Simulation summary

Within rev-vdW-DF2, the reaction SiH4* + Cl* → SiH3* + HCl* on W(110) (remark: this method missed its lab check; only an estimate, as no saddle converged) is found to have an E_TS − E_IS, with the reactants adsorbed separately as the initial state of 2.12 eV. Within r²SCAN + Boltzmann transport, (010)-oriented MnP-type NiSi with a thin coating of melt-quenched ruthenium (layer of 30 atoms per nm², mean of 2 samples, 114 Å² surface cell) (remark: this method missed its lab check on pure metals; a learned potential made the layer; so thin a layer can crystallize, which makes the result depend on the cell) is found to have a diffuse scattering fraction 1 - p (0 for specular scattering) of 0.833, a resistivity size-effect coefficient per surface, Δρ × t, thick-film limit, average over current directions of 18.06 μΩ cm nm, a (ρ_film − ρ_0)·t/2 for a thick film with two identical surfaces, j ∥ [100] of 13.87 μΩ cm nm and a (ρ_film − ρ_0)·t/2 for a thick film with two identical surfaces, j ∥ [001] of 22.24 μΩ cm nm.